DFT results

crystal	space group	case	method	volume [Å³ per atom]
Ga2ZnPt2	P-3m1	-	PET-OMat-S (machine-learned potential)	17
SrSbAsO6	P-31c	-	SevenNet-l3i5 (machine-learned potential)	14
ZnBeSe2	Cm	uniaxial strain ∥ [010]: -0.8%	HSE	20
RhIr3La2Ge4	P-4m2	-	GGA-PBEsol	18